First-principles data

## PtCu2Al2 [R3m]
SevenNet-l3i5 (machine-learned potential) results
remark: without LO-TO splitting
top zone-centre optical mode: 423 cm⁻¹

## GeSi5N8 [Pm], +1.2% (010) biaxial strain
GFN1-xTB (tight binding) results
average electron effective mass: 0.90 m0

## beta-quartz silicon dioxide
PBEsol results
energy relative to the P41212 phase: 6.94 meV atom⁻¹

## Al3P2N, ultrathin sheet
HSE06@PBE results
E_vac − E_CBM: 2.52 eV

## PdPt3 [Pm-3m]
LDA results
average DOS within approximately ±0.2 eV of the Fermi level: 1.751 states/eV per atom
average electron speed at the Fermi level: 3.097 10⁵ m/s
G_VRH: 76.25 GPa
Young's modulus (Voigt–Reuss–Hill average): 210.9 GPa
C11: 361.9 GPa
C12: 270.6 GPa

## FePtNi6 [P4/mmm]
MACE-MPA-0 (machine-learned potential) results
lowest q = 0 optical phonon frequency ν_opt (minus sign if imaginary): 115.4 cm⁻¹

## lithium tetraiodoaluminate, ultrathin sheet
PET-OMAD-S (machine-learned potential) results
mean in-plane stiffness (2D Young's modulus): 22.16 N/m

## TaSn2S6 [P-3m1]
LDA results
V/N: 20.2 Å³ per atom

## cubic antiperovskite ZnCNi3, in the unit cell of MgCNi3
PBEsol results
total magnetic moment per atom: 0.00 Bohr magnetons per atom

## Ti2SnO [Cmmm]
PBE results
average DOS within approximately ±0.2 eV of the Fermi level: 0.388 states/eV per atom
average electron speed at the Fermi level: 3.797 10⁵ m/s

## Sr2OsO2S2 [Imm2]
PBE results
V/N: 18.7 Å³ per atom

## HfSiC2 [R3m]
PET-OMat-S (machine-learned potential) results
lowest q = 0 optical phonon frequency ν_opt (minus sign if imaginary): 127.9 cm⁻¹